Simulation summary

We ran r²SCAN+rVV10 on CF4 adsorbed on hydroxylated m-HfO2(-111), 2.3 terminal + 2.3 bridging OH nm⁻² (adsorbed without dissociation, 0.76/nm²) and found that its shortest bond from adsorbate F to surface Hf is 2.60 Å and its maximum adsorption-induced C–F bond length change is 0.023 Å.